When a vacancy of O in cubic Y2O3 in Ia-3 (charge +1, spin 1/2, about C1 symmetry, nucleus: Y with 5 O at 2.16 to 2.29 Å, 3.71 Å from the atom with the most spin) is calculated with DD-PBE0 on HSE06 geometries (remark: hardly checked against measurements for such a metal; the orbital term is left out, and may be large; the isotropic part lacks core polarization), the ⁸⁹Y isotropic hyperfine coupling constant is -23.4 MHz and the axial component b of the ⁸⁹Y hyperfine tensor (where A∥ = a + 2b) is -4.19 MHz.